Calculated properties

| Crystal | Space group | System | Method | Result |
|---|---|---|---|---|
| Pt5GaAs | P4/mmm | +3% shear strain between [100] and [001] | DFT-PBEsol | density of states within about 0.2 eV of the Fermi energy 0.170 states/eV per atom; E_strained − E_unstrained 3.582 meV per atom; stress in shear 2.448 GPa |
| NiNa2CuO4 | P2/m | - | PBEsol+SOC | density of states within about 0.2 eV of the Fermi energy 0.433 states/eV per atom; maximum site-projected spin moment 0.792 μ_B; largest magnitude of the atomic orbital moment μL 0.067 μ_B |